Simulation summary

Calculations on VRhSb (#216) with DFT (LDA) (remark: doubtful: it includes the strain energy of another functional's geometry) yield an E_f of -0.22 eV per atom.

With BEEF-vdW, we obtain for Cu3SbTe4 (#31) (remark: doubtful: it includes the strain energy of another functional's geometry) an E_f of -0.03 eV per atom.

With r²SCAN+D3(BJ)-ATM, we obtain for α-trisilicon tetranitride (remark: doubtful: it includes the strain energy of another functional's geometry) an E_f of -1.32 eV per atom. Experimentally, it has a formation enthalpy of -828.9 kJ/mol (α).

Calculations on TiFePt2 (I4/mmm) with DFT-r2SCAN yield an E_f of -0.78 eV per atom.